Simulation summary

When stannite SnZnAg₂Te₄ is calculated with BEEF-vdW, the atomic volume is 34.2 Å³/atom.

We ran PET-OMat-S (machine-learned potential) on Ti2Nb2CN3 (Imm2) and found that its E_f is -1.21 eV/atom.

When Sn₂Pt₅ (P4/mmm) is calculated with DFT (PBEsol), the C33 is 253.4 GPa, the C44 is 82.77 GPa, the VRH Poisson's ratio is 0.346, the longitudinal wave speed cL in a polycrystal is 4.176 km s⁻¹, the polycrystalline transverse sound velocity is 2.027 km s⁻¹ and the Debye temperature (elastic) is 262.1 K.

When AuPtW (P4/nmm) is calculated with MACE-MPA-0 (machine-learned potential), the bulk modulus B is 199 GPa.

We ran DFT (PBEsol) on AlTi₂C (R-3m) ((11-20) in-plane biaxial strain of -1.5%) (remark: without LO-TO splitting) and found that its highest Γ-point phonon frequency is 691 cm-1.

When SbH (Ama2) is calculated with r2SCAN+D3(BJ), the atomic volume is 20.4 Å³/atom.

When GaAg₃Ca (I4mm) is calculated with r2SCAN+SOC, the E_f is -0.21 eV/atom.

When MoZrCN (P-6) is calculated with DFT (r2SCAN), the E_f is -0.61 eV/atom.

When ordered Zn₀.₂₅Cd₀.₅Hg₀.₂₅S (P-42m) is calculated with hybrid DFT (HSE06), the calculated lowest direct bandgap is 1.775 eV.

We ran BEEF-vdW on MnCr₂Ta (F-43m) and found that its electronic DOS in a window of about ±0.2 eV centered on the Fermi energy is 0.690 states/eV per atom, its average vF is 2.271 10⁵ m/s, its Hill shear modulus is 104.1 GPa, its polycrystalline Young's modulus (Hill) is 272.6 GPa, its C11 is 444.1 GPa and its C12 is 135.6 GPa.

When wurtzite GaP (P6₃mc) (ε_biax = +1.5% in the (11-20) plane, all other strains zero) is calculated with DFT (PBEsol), the strain-induced change in total energy is 5.353 meV atom⁻¹ and the direction-averaged in-plane stress σip (positive for tension) is 2.967 GPa.

When ZrSnGe₂O₇ (C2) is calculated with DFT (r2SCAN) (remark: without LO-TO splitting), the highest Γ-point phonon frequency is 889 cm-1.

We ran MS0 on Sr₂GeSe₃ (P-3m1) and found that its effective mass of electrons is 0.29 m_0.

When In₂At₃ (I4₁/amd) is calculated with hybrid DFT (HSE06) (remark: doubtful: the k-mesh, or the interpolation on it, may be too coarse), the electronic DOS in a window of about ±0.2 eV centered on the Fermi energy is 0.129 states/eV per atom.

When ordered Ge₀.₇₅Sn₀.₂₅O₂ (C2/m) is calculated with DFT (r2SCAN), the atomic volume is 10.0 Å³/atom.

We ran DFT (PBEsol) on Hf2WGa3 (R-3m) and found that its electronic DOS in a window of about ±0.2 eV centered on the Fermi energy is 0.526 states/eV per atom, its Hill shear modulus is 90.59 GPa, its polycrystalline Young's modulus (Hill) is 228.4 GPa, its C11 is 258.5 GPa, its C12 is 95.95 GPa and its C13 is 108.5 GPa.

We ran PET-OMat-S (machine-learned potential) on CdInGaTe4 (I-4) and found that its Hill shear modulus is 13.45 GPa, its polycrystalline Young's modulus (Hill) is 33.67 GPa, its C11 is 34.04 GPa, its C12 is 17.35 GPa, its C13 is 16.80 GPa and its C33 is 33.11 GPa.

When BiMgCsBr₆ (P312) is calculated with DFT (PBEsol), the lowest optical-branch frequency at the BZ center (negative for an imaginary mode) is 25.86 cm-1, the average high-frequency dielectric constant is 3.359, the long-wavelength refractive index n∞ averaged over polarisation directions is 1.833 and the optical anisotropy Δn (ne − no) is -0.198.

When Ga₂Pd (Fm-3m) is calculated with DFT (PBEsol), the bulk modulus B is 109 GPa.

When ordered Sn₀.₇₅Ge₀.₂₅S₀.₅Se₁.₅ (P3m1) ((0001) in-plane biaxial strain of -0.8%) is calculated with r2SCANh, the calculated lowest direct bandgap is 1.121 eV.

We ran hybrid DFT (HSE06) on CaCuAl (P4/nmm) and found that its calculated energy gap is 0.00 eV.

When Au₅AgPt₂ (I4/mmm) (uniaxial [110] strain of -2%) is calculated with PET-OMAD-S (machine-learned potential) (remark: without LO-TO splitting), the highest Γ-point phonon frequency is 179 cm-1.

When Ga₂InTeSSe (Cm) is calculated with r2SCAN+D3(BJ), the effective mass of electrons is 0.26 m_0.

When FeSi-type RuGe (uniaxial [110] strain of -0.5%) is calculated with DFT (r2SCAN), the atomic volume is 14.3 Å³/atom.

When Li2Mg2TlGaO6 (C2) is calculated with hybrid DFT (HSE06), the lowest optical-branch frequency at the BZ center (negative for an imaginary mode) is 122.0 cm-1.

We ran DFT (PBEsol) on ordered Sc₀.₂Ga₀.₈N (I-4m2) and found that its C13 is 141.6 GPa, its C33 is 248.5 GPa, its C44 is 84.41 GPa, its VRH Poisson's ratio is 0.315, its longitudinal wave speed cL in a polycrystal is 7.096 km s⁻¹ and its polycrystalline transverse sound velocity is 3.685 km s⁻¹.

We ran BEEF-vdW on AlNbO4 (F-43m) and found that its lowest optical-branch frequency at the BZ center (negative for an imaginary mode) is 16.78 cm-1.

We ran DFT (r2SCAN) on Y2O2S (C2/c) (on the lattice of Bi2O2S) and found that its ε(0) is 34.2. Measurements on unstrained Y2O2S (P-3m1) find a static permittivity of 18 (approximate).

When MgNi₂La (R-3m) (keeping the LaNi₂In lattice) is calculated with DFT (PBEsol), the ρ(300 K) is 27.9 μΩ cm.

When Sn₅C (P3m1) is calculated with DFT (PBEsol), the electronic DOS in a window of about ±0.2 eV centered on the Fermi energy is 0.302 states/eV per atom.

When SrSiN₂ (I-42d) is calculated with PET-OMat-S+D3(BJ) (machine-learned potential), the bulk modulus B is 137 GPa.

We ran DFT (PBEsol) on InPdAuLa (R3m) and found that its C13 is 59.64 GPa, its C33 is 86.04 GPa, its C44 is 31.38 GPa, its direction-averaged Drude plasma frequency is 5.097 eV, its ħω_p,ab is 5.651 eV and its ħω_p,c is 3.752 eV.